crystal	symmetry	case	method	remark	shortest Mo–C bond length at peak stress among bonds present in the unstrained crystal [Å]	length of the longest original Mo–C bond at the stress maximum [Å]
Mo2C	Pbcn	ζ-Fe2N-type structure, axes a < c < b, in shear on (010) along [001], other stresses relaxed	r²SCAN	past the first instability in r2SCAN	2.04	2.27